Calculations on FeS2I (space group C2/m) (+1.5% biaxial strain in the (001) plane) with HSE yield a highest spin magnetic moment among all atomic sites of 1.230 Bohr magnetons.